When ordered HfSe1.5Te0.5 (Cm) (P3m1 ordering) is calculated with PBE+D3(BJ), the relative energy vs. P21/m ordering is -3.442 meV/atom.

When ordered PtS0.5Se1.5 (Pm) is calculated with PBE+D3(BJ), the relative energy vs. P21/m ordering is 0.888 meV/atom.

When Zr2TiN3 (C2/m) is calculated with LDA (remark: doubtful: it includes the strain energy of another functional's geometry), the relative energy vs. P21/m ordering is -4.827 meV/atom.

We ran WC on PtSTe (P2/m) (Pm order with 67% unlike pairs) (remark: doubtful: it includes the strain energy of another functional's geometry) and found that its relative energy vs. P21/m ordering is -20.11 meV/atom.

When Ta3VC4 (C2/m) (C2/m ordering) is calculated with RPBE (remark: doubtful: it includes the strain energy of another functional's geometry), the relative energy vs. P21/m ordering is -3.752 meV/atom.